Calculated properties

amorphous InGaZnO4 containing one interstitial O2 molecule (adjacent to a void, where the 0 charge state is a spin-triplet O2 molecule with one O coordinated to In at 2.62 Å and the other to no cation) was studied in HSE06 (relaxed in HSE06) (remark: a learned potential made the glass; not checked against measurements, and a related check on crystals missed; one site in one model), where its transition level ε(-/0) measured down from the CBM equals 0.67 eV.